When the gas-phase dissociative electron attachment e⁻ + AlH(NMe2)2 → AlH(NMe2)⁻ + NMe2 is calculated with ωB97M-V//ωB97X-D3(BJ) (remark: not checked against measurements), the 0 K thermochemical limit for the reaction is 2.85 eV.

We ran optB88-vdW//rev-vdW-DF2 on the surface reaction Al(CH$_3$)$_3$Cl_ads → Al(CH$_3$)$_3$_ads + Cl_ads on single-crystal Co(0001) (remark: the same calculation in rev-vdW-DF2 missed its lab check; a bond is so stretched that an adsorbate may be little more than its pieces; only an estimate, as no saddle converged; a reactant or product has no intact minimum) and found that its forward activation barrier from the adsorbed reactant is 0.16 eV.

When the reaction [C2H5O]* + RuCp2 → C5H5* + [C2H5O]Ru(C5H5) (RuCp2 = bis(cyclopentadienyl)ruthenium) at a full inhibitor layer of ethanol (bound by EtOH → C2H5O* + ½ H2; 4.7 per nm²), less one molecule per cell, on bare Cu(111) (1.48 nm² cell, gas at 10 Pa) is calculated with transition-state theory on rev-vdW-DF2//r2SCAN+rVV10 (remark: not checked against measurements; a lower path may exist; an inhibitor lifts off the surface, over an unknown barrier; from a constrained structure, not a true saddle; the true top may be higher; with estimated vibrations), the log10(r$_{net}$ / s⁻¹) per site at 150 °C, competing reactions neglected is -26.4, the log10(r$_{net}$ / s⁻¹) per site at 250 °C, competing reactions neglected is -21.3 and the log10(r$_{net}$ / s⁻¹) per site at 350 °C, competing reactions neglected is -17.8.

We ran ωB97M-V//ωB97X-D3(BJ) on the gas-phase dissociation AlH(iPr)⁻ → AlH + iPr⁻ (remark: not checked against measurements) and found that its ΔE$_{diss}$(0 K) is 2.76 eV.

When a carbon–silicon divacancy (V$_{C}$–V$_{Si}$) in 4H-carborundum (4H polytype, charge 0, spin 1, on the hexagonal site of Si and the quasi-cubic site of C, about Cs symmetry, nucleus: Si with 4 C at 1.83 to 1.91 Å, 1.83 Å from the atom with the most spin, mean of 2 alike, the 3rd highest in isotropic coupling's size of 3 such) is calculated with PBEsol on HSE06 geometries (remark: the ground state is unsure; the isotropic part lacks core polarization), the ²⁹Si isotropic hf coupling (A$_{xx}$ + A$_{yy}$ + A$_{zz}$)/3 is 5.88 MHz and the silicon-29 dipolar hyperfine coupling constant (A∥ − A$_{iso}$)/2 is -0.50 MHz.

When the reaction Li(py)* + F* → Li vacancy + LiF(py)(g) (py = pyridine) at a top Li atom (originally bonded to 5 F) on (100) facet of LiF (periodic surface cell, 1.18 nm² in area) is calculated with ωB97M-V//r2SCAN+rVV10 (remark: not checked against measurements), the energy to desorb the etch product is 3.61 eV.

We ran HSE06//r2SCAN+rVV10 on the reaction OH(surface) + HF(g) → F(surface) + H2O(g) on F-exchanged α-cristobalite SiO$_2$(101) (initially 4.9 single silanols per nm², 2.5 OH per nm² replaced by F) (periodic surface cell, 1.63 nm² in area) (remark: not checked against measurements) and found that its integral reaction energy at this coverage, averaged from zero coverage is -0.37 eV and its mean ΔE$_{rxn}$ from 1.2 nm⁻² up to this coverage is -0.37 eV.

When the polar Pca2₁ phase of ZrO$_2$ with 3.12 cat.% Sn (fully relaxed, single Zr$_{31}$SnO$_{64}$ SQS) is calculated with HSE06 on r2SCAN+rVV10 geometries (remark: not checked against measurements), the computed band gap (counting any defect levels) is 5.33 eV.